Simulation summary

DFT-PBEsol gives a neutral As-site vacancy (site 4 of 5) in ordered InP0.375As0.625 [P3m1] (periodic cell with 48 atoms) (remark: doubtful) a net spin magnetization integrated over the cell of 0.333 Bohr magnetons and a maximum spin magnetic moment on a single atom of 0.027 Bohr magnetons.

DFT-PBEsol predicts that a Cd-on-Ag substitution in AgCo2F8Ga [Cmmm] (1 of 4 replaced) (remark: not the ground state; doubtful: the cell isn't fully relaxed) has a net spin magnetization integrated over the cell of 23 Bohr magnetons and a maximum spin magnetic moment on a single atom of 2.523 Bohr magnetons.

DFT-PBEsol gives a neutral As-site vacancy (site 4 of 4) in a sheet of germanium diarsenide (GeAs2) (periodic cell with 48 atoms) a net spin magnetization integrated over the cell of 1 Bohr magnetons and a maximum spin magnetic moment on a single atom of 0.123 Bohr magnetons.

HLE17 gives Pb substituting for Mo in La2MoO6 [I41/acd] (1 in 4) a net spin magnetization integrated over the cell of 2 Bohr magnetons and a maximum spin magnetic moment on a single atom of 0.220 Bohr magnetons.

r2SCAN+rVV10 predicts that a neutral B-site vacancy (site 2 of 2) in β-mercury tetraborate (periodic cell with 48 atoms) has a net spin magnetization integrated over the cell of 3 Bohr magnetons and a maximum spin magnetic moment on a single atom of 0.575 Bohr magnetons.

r2SCAN+rVV10 gives Br substituting for Cl (next to 1 Mn) in Fr2MnCl4 [I4/mmm] (1 in 16) a net spin magnetization integrated over the cell of 0.000 Bohr magnetons and a maximum spin magnetic moment on a single atom of 4.549 Bohr magnetons.

DFT (r2SCAN) gives V substituting for Ge in Cu2ZnGeTe4 [I-4] (1 in 4) (remark: doubtful: the moment doesn't fit the electron count, so bands are partly filled on this k-mesh) a net spin magnetization integrated over the cell of 1.895 Bohr magnetons and a maximum spin magnetic moment on a single atom of 2.099 Bohr magnetons.

DFT (LDA) gives As substituting for Se (next to 1 Cr, 3 Na and 2 Sc) in Na2ScCrSe4 [P2/m] (1 in 16) a net spin magnetization integrated over the cell of 11 Bohr magnetons and a maximum spin magnetic moment on a single atom of 2.975 Bohr magnetons.